Calculated properties

Ca1 O4 Sr1 (C2, no. 5), gap: G0W0; derived from HSE06, and from the Bethe-Salpeter equation (on r2SCAN's bands, from G0W0's gap), with any spin-orbit correction; E_opt (lowest bright exciton, with any SOC correction): 5.93 eV
Be1 Cr2 O4 (Fd-3m, no. 227); r2SCAN+U; D_calc: 4.74 g/cm3; energy relative to the most stable decomposition products: 64 meV/atom [experiment: Be1 Cr2 O4 (Pnma): density 4420 kg/m³, or 4.42 g/cm³]
In1 Pt3 Sb2 Y3 (Imm2, no. 44); r2SCAN, with independent particles; extinction coefficient k of the film at 365 nm: 1.93; refractive index n of the film at 365 nm: 2.88
Be1 Cu2 Ge1 S4 (I-42m, no. 121); r²SCAN; D_calc: 4.08 g/cm3; energy relative to the most stable decomposition products: 26 meV/atom; cohesive energy (E_coh): 4.00 eV atom⁻¹